{"compound": "alpha-Al2O3", "space_group": "R-3c", "system": "Cu in an interstitial position complexed with C at the O position, lowest-energy configuration for each charge state", "method": "HSE06", "remark": "the supercell may bias an open shell's anisotropy; not checked against measurements", "thermodynamic transition level ε(0/-1) relative to the valence band maximum at a hydrostatic volumetric strain of -1.5% [eV]": 5.065, "thermodynamic transition level ε(0/-1) relative to the valence band maximum at a hydrostatic volumetric strain of +1.5% [eV]": 4.947, "(0/-1) charge transition level above the VBM at -2% biaxial strain in the (001) plane [eV]": 5.136, "(0/-1) charge transition level above the VBM at +2% biaxial strain in the (001) plane [eV]": 4.631, "(0/-1) charge transition level above the VBM at -1% strain under uniaxial stress along [100], most favorable defect orientation [eV]": 5.041, "(0/-1) charge transition level above the VBM at +1% strain under uniaxial stress along [100], most favorable defect orientation [eV]": 4.942}
{"compound": "hydroxylated hexagonal La2O3(0001), with 10.0 OH per nm²", "system": "C atom (in C7H12HfNO; bonded to 3 H and N; one of 2 alike) of the adsorbed product of the step O-Hf(C5H5)(NMe2)2* + H2O → O-Hf(C5H5)(NMe2)(OH)* + HNMe2 (earlier: HfCp(NMe2)3 binds at O-H and loses NMe2 as HNMe2), coverage 0.83 per nm²", "method": "r²SCAN+rVV10", "remark": "one of several forms of this termination; the surface is metastable, as it has a lower form; the product may have lower forms", "smallest bond length d(C–H) [Å]": 1.09, "longest C-H bond distance [Å]": 1.10, "bonded C–N distance [Å]": 1.45, "height above the topmost non-hydrogen atom of the adsorbate-free surface [Å]": 2.0}
{"compound": "monoclinic Ga2O3", "system": "Mg at the Ga position complexed with Ge at the Ga position, lowest-energy configuration for each charge state", "method": "HSE06", "remark": "not checked against measurements", "(+/0) donor level above the valence band [eV]": 0.49, "∂(ε(+1/0) − E_VBM)/∂P [meV/GPa]": -10, "pressure dependence of the (+1/0) level depth below EC, d(EC − ET)/dP [meV/GPa]": 57}
{"compound": "the reaction HCOOH* → HCO* + OH* on Ru(10-15) precovered with 2.2 tmm per nm²", "system": "1.35 nm² cell, tmm: trimethylenemethane", "method": "harmonic transition-state theory on rev-vdW-DF2", "remark": "this method missed its lab check on clean surfaces' barriers; the layer rearranges into a lower form than its reference; an adsorbed state may be short-lived; the layer has a lower arrangement that the search missed; counts from the reactant's rearranged layer; the search may have missed a lower arrangement of the layer", "log10(kf/s⁻¹) at 200 °C": 7.8, "log10(kf/s⁻¹) at 300 °C": 8.8, "log10(kf/s⁻¹) at 400 °C": 9.5}
{"compound": "GaN(0001) with OH (θ = 3/4) and H2O (θ = 1/4) coadsorbed on separate top-layer Ga atoms", "system": "Si atom (in Cl5Si2; bonded to 3 Cl and Si) of the adsorbed product of the step O-H* + Si2Cl6 → O-Si(SiCl3)Cl2* + HCl (SiCl3 = trichlorosilyl), θ = 0.95 nm⁻²", "method": "r²SCAN+rVV10", "remark": "the slab has an unscreened polarization field; the surface is metastable, as it has a lower form; the product may have lower forms", "smallest bond length d(Si–Cl) [Å]": 2.04, "longest Si-Cl bond distance [Å]": 2.05, "Si-Si bond distance [Å]": 2.35, "height above the topmost non-hydrogen atom of the adsorbate-free surface [Å]": 2.9}
{"compound": "free-standing cubic (P-43m) ZrO2(111) slab with 5 cation layers", "system": "at -4.5% biaxial strain, bare, held to its symmetry", "method": "LDA on r²SCAN+rVV10 geometries", "remark": "not checked against measurements", "energy of the bulk counterpart under the same strain above the strain-free bulk P21/c phase [meV per cation]": 134.8}
{"compound": "AlN(0001), with three F for every four top Al atoms", "system": "Ti atom (bonded to 4 Cl, and to 2 F of the surface) of intact adsorbed TiCl4, coverage 1.00 per nm²", "method": "r²SCAN ΔSCF on r²SCAN+rVV10 geometries", "remark": "its lab check passed, but had no case like this; the slab has an unscreened polarization field; the slab's own field lowers the top's lines by roughly 0.55 eV against the substrate's; its calibration, in a metal, may not carry over; a bond of the surface opens; less sure, as electrons probably drifted into a level that the hole pulls down; less sure for a transition metal in a compound", "EB(Ti 2p3/2) (adsorbate-free surface E_vac = 0, calibrated to one experimental line) [eV]": 464.92}
{"compound": "HfZrO4", "space_group": "Pc", "system": "H in an interstitial position complexed with H in an interstitial position, polar orthorhombic phase, Hf and Zr in alternate (001) planes, charge -2, C1 symmetry, local vibrational mode: the 2nd highest of 6", "method": "RPBE at r²SCAN's lattice", "harmonic vibrational frequency (96-site supercell, single k-point) [cm⁻¹]": 1560}
{"compound": "F–Si(100)(2×1) with one Si–F bond per dimer atom", "system": "C atom (bonded to 3 H and C; one of 2 alike) of intact adsorbed AlMe2(OiPr), θ = 0.85 nm⁻²", "method": "r²SCAN ΔSCF on r²SCAN+rVV10 geometries", "remark": "not checked against measurements; at best metastable, as a reacted form is lower", "shift in carbon 1s binding energy from that of carbon bonded to 3 H and one C in gaseous dimethylaluminium isopropoxide [eV]": 0.55, "initial-state part of the C 1s shift (relative to C bonded to 3 H and C in gaseous AlMe2(OiPr)) [eV]": 1.82, "final-state effect on the C 1s binding-energy shift with respect to C bonded to 3 H and C in gaseous dimethylaluminum isopropoxide [eV]": -1.27}
{"compound": "bare CoSi2(111) slab whose topmost trilayer is Si–Co–Si", "system": "surface Co atom (bonded to 7 Si, and to In of the adsorbate; 0.6 Å below the adsorbate-free surface's top heavy atom) beside intact adsorbed InMe3, θ = 0.91 nm⁻²", "method": "r²SCAN+rVV10", "remark": "at best metastable, as a reacted form is lower", "smallest bond length d(Co–Si) [Å]": 2.25, "longest Co-Si bond distance [Å]": 2.31, "Co(surface)-In(adsorbate) bond distance [Å]": 2.98}
{"compound": "initially clean TiN(100) with 11.2 F atoms added per nm²", "system": "recoil ejection of TiF from the surface, whole TiF group kicked along the outward surface normal, 5 Ti–N bonds to the surface, group's Ti atom 1.76 Å below the topmost atom, 0.71 nm² cell, 0 K", "method": "r²SCAN molecular dynamics", "remark": "not checked against measurements; the threshold for a recoil of one of its atoms alone could be quite different", "threshold energy for recoil ejection [eV]": 9.63, "threshold recoil energy as a multiple of the removal energy without relaxation": 1.16}
{"compound": "hydroxylated (101) face of α-cristobalite SiO2 with 4.9 OH nm⁻² present as single silanols", "system": "band of the Si-O stretch of OH bonded to Hf and Si (mixed with the torsion of OH bonded to Si; 2 modes per cell) at the reacting site before the step Hf-O-H* + Zr(NMe2)4 → Hf-O-Zr(NMe2)3* + HNMe2 (earlier: HfCl4 binds at O-H and loses Cl as HCl, then H2O replaces the grafted group's Cl with OH, releasing HCl (three times)), lateral cell size 1.6 nm²", "method": "r²SCAN+rVV10", "remark": "such values missed their lab check in r2SCAN+rVV10", "intensity-weighted average harmonic wavenumber [cm⁻¹]": 843, "harmonic wavenumber after deuteration (H → D) [cm⁻¹]": 720}
{"compound": "amorphous indium gallium zinc oxide with an atomic ratio of In:Ga:Zn = 5:1:3", "system": "Zn atom (bonded to 4 O; 3.91 Å from the defect) at an O vacancy (charge +2; the missing O was bonded to 3 In and 1 Zn; nearest metals Zn at 2.1 Å, In at 2.5 Å, In at 2.6 Å, In at 2.8 Å and Zn at 3.1 Å)", "method": "HSE06 on r²SCAN geometries", "remark": "such values missed their lab check; a learned potential made the glass; includes a lasting rearrangement of the glass", "C_Q(⁶⁷Zn) [MHz]": -22.9}
{"compound": "bare Si0.5Ge0.5(100) slab with surface dimers buckled in a p(2 × 2) pattern", "system": "C atom (bonded to H, 2 C and O) of intact adsorbed iPrOH, θ = 0.82 nm⁻²", "method": "PBEsol ΔSCF on r²SCAN+rVV10 geometries", "remark": "not checked against measurements; one random arrangement of the alloy; less sure, as electrons probably drifted into a level that the hole pulls down", "C 1s BE shift referenced to C bonded to H, O and 2 C in gas-phase iPrOH [eV]": -0.29}
{"compound": "perovskite SrTiO3 with 1 Na for Sr and 1 Nb for Ti in 8 formula units", "system": "one quasi-random cell, stress-free, space group Cm, pseudocubic axes a ≤ b ≤ c", "method": "PBEsol on r²SCAN+rVV10 geometries", "remark": "not checked against measurements", "avg. Ti Born effective charge (BEC, aa component) [e]": 6.89, "site-averaged b-axis Born effective charge of titanium [e]": 6.94, "average dynamical effective charge of titanium in the c direction [e]": 6.94, "avg. Nb Born effective charge (BEC, aa component) [e]": 7.91, "site-averaged b-axis Born effective charge of niobium [e]": 8.03, "average dynamical effective charge of niobium in the c direction [e]": 8.03}
{"compound": "HfO2", "space_group": "Pca21", "system": "C on O's site next to N on O's site, charge 0, spin 1/2, on the O site with 4 Hf at a mean 2.18 Å and the O site with 4 Hf at a mean 2.18 Å, about C1 symmetry, nucleus: Hf with 6 O at 2.02 to 2.22 Å and 1 N at 2.41 Å, 3.62 Å from the atom with the most spin", "method": "DD-PBE0 on HSE06 geometries", "remark": "the electron may be partly the host's own; the isotropic part lacks core polarization", "¹⁷⁷Hf isotropic hyperfine parameter a_iso [MHz]": 34.6, "axial part (A∥ − A_iso)/2 of the ¹⁷⁷Hf hyperfine tensor [MHz]": 2.08}
{"compound": "monoclinic (P21/c) Hf0.5Zr0.5O2 with Er on 6.25% of the cation sites and compensating vacancies on 1.56% of the O sites", "system": "clamped to the polar phase's (001) plane at -2% biaxial strain, in its own lowest orientation, one quasi-random Hf15Zr15Er2O63 cell", "method": "PBEsol", "remark": "not checked against measurements", "ΔE relative to the polar Pca2_1 film [meV per formula unit]": -30.5}
{"compound": "polar o-Hf0.5Zr0.5O2 with 3.12% of the cations replaced by Ba and 1.56% of the O sites left vacant as compensation", "system": "Zr16Hf15BaO63 SQS (one configuration), (001) film strained biaxially by -2%, collective polarization reversal with role reversal of polar and spacer layers", "method": "r²SCAN+rVV10", "mean anion displacement between the two polarization states, relative to the cations [Å]": 0.569, "effective charge of an anion over its travel [e]": -2.03}
{"compound": "β-Ga2O3 (C2/m) with V on 8.33% of the Ga sites (3.2×10²¹ cm⁻³)", "system": "periodic array of neutral dopants, site beside 6 O, at the undoped r2SCAN lattice, no spin-orbit coupling", "method": "r2SCAN", "remark": "not checked against measurements", "band-center energy of the second-lowest V d level in the majority-spin conduction band, referenced to the VBM [eV]": 5.73, "minimum energy of the second-lowest majority-spin V d band within the conduction band, measured from the valence-band edge [eV]": 5.05, "top of the second-lowest majority-spin V d level in the conduction band above the valence band edge [eV]": 6.52, "occupation of the second-lowest majority-spin V d level in the CB [%]": 0.0, "V projection of the second-lowest majority-spin V d-like band in the CB [%]": 60}
{"compound": "pristine Ta(110)", "system": "Cl atom (bonded to 3 Ta of the surface; one of 2 alike) of the adsorbed product of the step SiH2Cl* → SiH2* + Cl* (earlier: SiH2Cl2 dissociates at its bond to Cl), θ = 0.81 nm⁻²", "method": "RPBE ΔSCF on r²SCAN+rVV10 geometries", "remark": "not checked against measurements; the product may have lower forms", "Cl 2p3/2 binding energy shift relative to Cl bonded to Si in gas-phase SiH2Cl2 (work function of the adsorbate-free surface added) [eV]": -1.99}
{"compound": "aqueous Si(OH)3-OB(OH)2 + H2O reaction with H3PO4 assistance (Si-O cleavage, borosilicate glass cluster model)", "system": "3 additional explicit water molecules, 1 M etchant, associative mechanism", "method": "ωB97M-V/SMD//B3LYP-D4", "remark": "this method missed its lab check", "Gibbs free energy of the product complex relative to the separated reactants at 25 °C [kJ/mol]": 19.5}
{"compound": "β-Si3N4(0001) surface with 6.0 NH2 groups and 6.0 NH groups per nm²", "system": "etch step (*N)2(*NH)SiF + HF(g) + H2O(g) → (*N)2SiF2···*NH2 + H2O(g) (HF adding across the Si-N back bond (to *NH), with H2O as the proton's relay; biaxially strained by -4%), periodic slab with a lateral area of 1.38 nm²", "method": "transition-state theory on r²SCAN+rVV10", "remark": "this method missed its lab check on barriers; other bonds change too; the products lie above the transition state", "log₁₀ of the surface reaction rate constant k (s⁻¹) from the adsorbed state at 25 °C": -12.8, "log₁₀ of the surface reaction rate constant k (s⁻¹) from the adsorbed state at 250 °C": -2.1, "log₁₀ of the surface reaction rate constant k (s⁻¹) from the adsorbed state at 600 °C": 3.6}
{"compound": "interstitial H near the interface of HfO2 on Ge(001)", "system": "0.4 Å into the Ge from interface 2, the lower (001) face of Ge against HfO2, bonded to 1 O at charge +1, bonded to 1 O at charge -1", "method": "HSE06", "remark": "one site in one model; one charge is only metastable; includes a wider rearrangement of the stack; its rebonding leaves an atom further out short of a bond; the H stays a proton, with its electrons on the stack's own atoms; its depth differs with its charge; this method missed its lab check; includes rebonding", "vertical charge transition level above the Ge VBM (charge 0 → -1) [eV]": 0.54, "relaxation energy after the vertical transition from charge 0 to -1 [eV]": 1.35, "ΔQ (0/-1) [amu^½ Å]": 22.3}
{"compound": "Al(Me-amd)(C2H5) adsorbed on Al/Cu-terminated θ-CuAl2(101)", "system": "Me-amd: N,N'-dimethylacetamidinate", "method": "r²SCAN+rVV10//rev-vdW-DF2", "remark": "the same calculation in rev-vdW-DF2 missed its lab check", "formation energy referenced to solid Al and gas-phase CH4, NH3 and H2 [eV]": 3.93}
{"compound": "O_3≡Ge• center near the Ge(001)/nitrided GeO2 interface", "system": "5.1 Å into the amorphous GeO2 from interface 1, total charge 0, reaction: Ge• + H2O → Ge-OH + H", "method": "HSE06 + transition-state theory with a kT/h prefactor", "remark": "one path at one site in one model; the released atom ends up bonded, not free; an end point may not be fully relaxed; more than one step, with one saddle converged; not checked against measurements", "log10 of the forward rate constant (s⁻¹) from the ZPE-corrected barrier at 125 °C": -5.9, "log10 of the forward rate constant (s⁻¹) from the ZPE-corrected barrier at 400 °C": 2.0}
{"compound": "cubic Y2O3", "space_group": "Ia-3", "system": "Ca on Y's site next to Zr on Y's site, charge -1, spin 1/2, on the Y site with 6 O at a mean 2.28 Å and the Y site with 6 O at a mean 2.28 Å, about C1 symmetry, nucleus: Zr with 6 O at 2.14 to 2.29 Å, part of the defect and with the most spin", "method": "DD-PBE0 on HSE06 geometries", "Voronoi atomic spin population ρ [electrons]": 0.232}
{"compound": "the reaction cyclo[CH(SiI3)CHCHCHCH]* → (Cp)* + SiI3* on Si-terminated HfSi(210) (axes b < c < a)", "method": "rev-vdW-DF2", "remark": "this method missed its lab check; it probably has a faster way to split; further bonds break past the saddle", "energy barrier for the surface reaction from the adsorbed initial state [eV]": 0.42, "Ea,app (from the gas-phase reactant) [eV]": -2.21}
{"compound": "normal Si-O bond in the near-interface region of the HfO2/Si(001) stack", "system": "0.1 Å into the Si from interface 2, the lower (001) face of Si against HfO2, total charge 0, reaction: Si-O + H2 → Si-H + H-O", "method": "r²SCAN + harmonic transition-state theory", "remark": "one path at one site in one model; the products have a lower arrangement; only H's modes are counted; no tunnelling; not checked against measurements", "H/D KIE for the reverse step at 125 °C": 2.4, "H/D KIE for the reverse step at 400 °C": 1.7}
{"compound": "gallium zinc oxide (amorphous, 2 Ga per 1 Zn)", "system": "Ga atom (neighbours O at 1.81, 1.81, 1.82 and 2.00 Å; nearest metal Ga at 2.76 Å; 2.07 Å from the defect) at an O vacancy (charge +2; the missing O was bonded to 2 Ga and 1 Zn; nearest metals Ga at 2.1 Å, Zn at 2.1 Å, Ga at 2.5 Å, Zn at 2.8 Å and Ga at 3.1 Å)", "method": "r2SCAN", "remark": "not checked against measurements; a learned potential made the glass; includes a lasting rearrangement of the glass; without the cell's charged background, about 0.2 eV higher per unit of positive charge; with the core hole its sign may differ", "initial-state contribution to the Ga 1s binding energy shift from the average over Ga atoms in the defect-free film [eV]": 0.41, "initial-state chemical shift of the Ga 1s XPS binding energy from the same atom's defect-free value [eV]": 0.59}
{"compound": "gas-phase ligand-exchange reaction Sn(CH3)3Cl + Al(CH3)3 → Sn(CH3)4 + Al(CH3)2Cl", "method": "transition-state theory with Eckart tunneling on PW6B95-D3(BJ)//ωB97X-D3(BJ)", "remark": "not checked against measurements", "log10 k_HPL at 100 °C (k in cm³/molecule/s)": -16.8, "log10 k_HPL at 200 °C (k in cm³/molecule/s)": -16.5, "log10 k_HPL at 300 °C (k in cm³/molecule/s)": -16.2, "log10 k_HPL at 400 °C (k in cm³/molecule/s)": -16.0}
{"compound": "2H-MoS2 (P63/mmc) with 6.25% of the S atoms replaced by F (2.3×10²¹ cm⁻³)", "system": "bulk layered crystal, periodic neutral dopants, undoped r2SCAN+rVV10 lattice, site symmetry m, no SOC", "method": "r²SCAN on r²SCAN+rVV10 geometries", "remark": "not checked against measurements; another form is close in energy, and other methods may prefer it; one dopant per cell can't show mixed charge states", "number of free carriers each dopant contributes to the host bands": 0.00}
{"compound": "the gas-phase ligand exchange In(CH3)3 + SiF4 → In(CH3)2F + SiF3CH3", "method": "transition-state theory with Eckart tunneling on CCSD(T)//ωB97X-D3(BJ)", "remark": "not checked against measurements; its basis overbinds saddles with such heavy atoms, so the barrier is probably too low", "log10 k_HPL at 100 °C (k in cm³/molecule/s)": -24.6, "log10 k_HPL at 200 °C (k in cm³/molecule/s)": -22.5, "log10 k_HPL at 300 °C (k in cm³/molecule/s)": -21.1, "log10 k_HPL at 400 °C (k in cm³/molecule/s)": -20.1}